rVV10 predicts that GaTe [R-3m] (+1.5% uniaxial strain along [11-20]) has a DOS near E<sub>F</sub> (about ±0.2 eV) of 0.041 states/eV per atom, an energy difference ΔE with respect to the unstrained lattice of 1.147 meV per atom and a longitudinal stress in uniaxial tension (+) or compression (−) of 0.765 GPa.

WC gives NiGa<sub>2</sub>Se<sub>4</sub> [I-4, #82] a DOS near E<sub>F</sub> (about ±0.2 eV) of 0.687 states/eV per atom, a spin polarisation in the vicinity of the Fermi level of -35.16 % and a maximum site-projected spin moment of 0.828 μ_B.

r²SCAN gives AuPd<sub>2</sub>Sn [P3m1, #156] (constrained to the AuAg<sub>2</sub>Sn lattice) a DOS near E<sub>F</sub> (about ±0.2 eV) of 0.586 states/eV per atom, an average electron speed at the Fermi level of 4.676 10⁵ m/s, a directionally averaged bare plasma frequency of 5.281 eV, an intraband plasma energy for polarisation parallel to the basal plane of 5.639 eV, a Drude plasma energy ħω_p along the c axis of 4.481 eV and a ρ<sub>0λ</sub> averaged over transport directions of 12.07 10⁻¹⁶ Ω m².

optB86b-vdW gives In<sub>2</sub>GaTe<sub>3</sub> [P-3m1, #164] (biaxial ε<sub>∥</sub> = +2%, (0001) plane) a DOS near E<sub>F</sub> (about ±0.2 eV) of 0.407 states/eV per atom.